| compound | case | theory | remark | result |
|---|---|---|---|---|
| H out-diffusion at the Si-terminated hex-MoSi$_2$(10-11) surface | 1.4 H/nm², subsurface (≤ 2.15 Å deep) → surface, most stable site of each | BEEF-vdW on rescaled rev-vdW-DF2 geometries | not checked against measurements | overall barrier (without zero-point energy) 0.00 eV |
| Si(100)-(2×1), with one H on each dimer atom | reaction Si-H* + InCp → Si-In* + CpH (ligand exchange on a hydrogen-ended surface), 1.18 nm² cell | RPBE//r2SCAN+rVV10 | not checked against measurements | activation barrier (from the adsorbed state) 1.38 eV; transition-state energy (relative to the separated reactants) 1.62 eV; reverse barrier (from the adsorbed products) 0.77 eV; overall barrier (largest rise from any state to a later one, desorption included) 1.62 eV |
| hydroxylated α-cristobalite SiO$_2$(101) (single silanols, 4.9 OH/nm²) | Mn atom (in C3MnO3; bonded to 3 C, and to 2 O of the surface) of the adsorbed product of the step O-H* + Mn(MeCp)(CO)3 → O-Mn(CO)3* + MeCpH, adsorbed at an areal density of 0.61/nm² | r2SCAN+rVV10 | the product may have lower forms | shortest bond length Mn-C 1.75 Å; longest bond length Mn-C 1.77 Å; shortest bond length Mn-O (to the surface) 1.82 Å; longest bond length Mn-O (to the surface) 2.35 Å; height above the adsorbate-free surface's top heavy atom 1.0 Å |
| hydrolytic Si–N scission mediated by aqueous H$_3$PO$_4$ in a Si(NH$_2$)$_3$-NH$_2$ cluster representing silicon nitride | with 3 extra explicit water molecules and 1 M etchant, via an associative route | B3LYP-D4/C-PCM | this method missed its lab check; ωB97M-V's Si-N barriers are far below those from measured etch rates | Gibbs energy rise at 25 °C (between the two points that set ωB97M-V's barrier) 13.8 kJ/mol |
| gaseous TaO2I | name: iododioxotantalum | binary-encounter-Bethe (BEB) theory on G0W0 levels//ωB97X-D3(BJ) | not checked against measurements | total electron-impact ionization cross section at 12 eV 0.599 Å²; total electron-impact ionization cross section at 15 eV 2.61 Å²; total electron-impact ionization cross section at 20 eV 5.67 Å²; total electron-impact ionization cross section at 30 eV 9.46 Å²; total electron-impact ionization cross section at 50 eV 12.3 Å²; total electron-impact ionization cross section at 70 eV 12.9 Å² |
| isolated slab with 6 metal-atom layers built from bulk P21/c Hf$_{0.5}$Zr$_{0.5}$O$_2$ in the (001) orientation | Hf and Zr in alternate planes, 2×1 cell, bare, doped with 1 Zn for Hf and 1 O vacancy per 53 Å² cell, dopants in the middle layers | PBEsol on r2SCAN+rVV10 geometries | not checked against measurements; its sign can depend on which middle layer the dopants took | change on doping in the vacuum-level step (face with the higher vacuum level before doping minus face with the lower vacuum level before doping) 0.24 eV |
| gas-phase oxidative addition of PH3 to PtCl2(CO)2 to form PtH(PH2)Cl2(CO)2 | - | r2SCAN-D4//ωB97X-D3(BJ) | the same calculation in ωB97M-V missed its lab check on transition metals' reaction enthalpies | reaction enthalpy at 298 K 84.4 kJ/mol |
| Pd solute at the Σ5(210)[001] STGB in fcc Rh | one segregated atom for every 0.81 nm² of boundary | RPBE | only its sign in r2SCAN was checked against measurements | Rice-Wang change in the work of separation per solute atom (negative if embrittling) (solute at its most stable site on either fracture surface) -0.40 eV |
| amorphous multicomponent oxide with In, Ga and Zn cations in a mole ratio of 1:3:6 | Zn atom (neighbours O at 1.86, 1.89 and 1.93 Å; nearest metal Ga at 2.98 Å; 3.65 Å from the defect) at interstitial H (charge +1; as a hydroxyl; nearest metals Zn at 2.2 Å, Zn at 2.4 Å, Ga at 2.4 Å, In at 2.7 Å and Zn at 2.8 Å) | DFT-r2SCAN | not checked against measurements; a learned potential made the glass; without the cell's charged background, about 0.2 eV higher per unit of positive charge; with the core hole its sign may differ | initial-state Zn 1s binding-energy shift (relative to its element's mean in the defect-free film) 0.71 eV; initial-state Zn 1s binding-energy shift (relative to the same atom without the defect) 0.89 eV |
| amorphous In-Ga mixed oxide with a molar In-to-Ga ratio of 1:2 | O atom (bonded to 3 Ga; to 1 In and 3 Ga without the defect; 2.49 Å from the defect) at an O vacancy (charge +2; the missing O was bonded to 3 Ga; nearest metals Ga at 2.2 Å, Ga at 2.6 Å, Ga at 2.6 Å, Ga at 3.1 Å and Ga at 3.2 Å) | HSE06 on r2SCAN geometries | such values missed their lab check; a learned potential made the glass; includes a lasting rearrangement of the glass | quadrupole coupling C_Q of ¹⁷O 4.63 MHz |
| hydroxylated wurtzite ZnO(10-10) slab with surface densities of 3.0 terminal OH, 3.0 bridging OH and 3.0 H$_2$O per nm² | surface O atom (bonded to H and Zn, and to Mg of the adsorbate; accepting an H bond from O; 0.1 Å below the adsorbate-free surface's top heavy atom) beside the adsorbed product of the step O-H* + MgCp2 → O-Mg(C5H5)* + CpH, adsorbed at an areal density of 0.75/nm² | HSE06 ΔSCF on r2SCAN+rVV10 geometries | its lab check passed, but had no case like this; the product may have lower forms | core-level O 1s binding energy (from the vacuum level of the adsorbate-free surface, calibrated to one measured line) 536.39 eV; core-level O 1s binding-energy shift (relative to the substrate's own line) 1.44 eV |
| hydrogen–oxygen-vacancy complex in the vicinity of the Si(001)–HfO$_2$ interface | interface 1 (upper Si(001) against HfO$_2$) + 2.7 Å into a-HfO$_2$ | DFT-r2SCAN | one site in one model; a nearby site is lower; a lower state of another sort isn't counted; not checked against measurements | binding energy (positive if bound) relative to a free H atom (charge +1 before and after) 3.69 eV |